crystal & symmetry & system & theory & remark & result \\
\hline
orthorhombic Cs2LiPS4 & Cmc2_1 & - & DFT-r2SCAN & - & calculated density 3.06 g/cm^3; energy relative to competing phases 30 meV atom⁻¹; E_coh per atom 3.45 eV atom⁻¹ \\
orthorhombic Ge4Pd3Th2 & Amm2 & - & PBEsol, Reuss's bound at 300 K & - & bulk modulus in the Reuss approximation at 300 K calculated with the PBEsol functional 128.5 GPa \\
orthorhombic Y3C4H2 & Cmmm & - & DFT-r2SCAN & - & mean atomic volume 11.9 A^3/atom \\
tetragonal AlSiTe2Zr2 & P-4m2 & - & r2SCAN+rVV10 & - & calculated density 6.36 g/cm^3; energy relative to competing phases 64 meV atom⁻¹; E_coh per atom 5.08 eV atom⁻¹; density of states at the Fermi level 0.23 per eV per atom \\
tetragonal CaH4Pd2Sr & P4mm & - & DFT-r2SCAN & - & room-temperature resistivity 10.4 μΩ·cm \\
rhombohedral In6O12W & R-3 & temperature: 300 & DFT-r2SCAN & - & proportion of the phonon thermal conductivity due to interband tunnelling at 300 K in r2SCAN 20 %; four-phonon scattering fraction for heat-carrying modes at 300 K from the Boltzmann transport equation with r2SCAN 7 % \\
rhombohedral Se2TlY & R-3m & - & r2SCAN+rVV10 & - & total magnetic moment per atom 0.00 μB per atom \\
orthorhombic N2PRb & Cmce & - & DFT-r2SCAN & - & calculated density 3.91 g/cm^3; E_coh per atom 4.12 eV atom⁻¹ \\
triclinic C2N3Zn & P-1 & - & DFT-HSE06 & - & calculated E_g (direct) 3.22 eV \\
KLiZnSe2 & I-4m2 & - & DFT-r2SCAN & without LO-TO splitting & ω_max(Γ) 383 cm^-1 \\
FeNiPt2 & P4/mmm & - & DFT-r2SCAN & - & spin polarization of the current (negative for minority spin) 56 %; minimum plasma frequency over all directions 6.23 eV; intraband plasma frequency maximised over crystal directions 6.27 eV; product of bulk resistivity and electron mean free path 9.8 10⁻¹⁶ Ω m²; (ρλ)_min (best transport axis) 9.8 10⁻¹⁶ Ω m²; resistivity × electron MFP, worst axis 9.9 10⁻¹⁶ Ω m² \\
rock-salt lanthanum monoselenide & Fm-3m & - & phonons alone in r2SCAN, at 300 K & - & electron λ_mfp (300 K, r2SCAN) 5.8 nm \\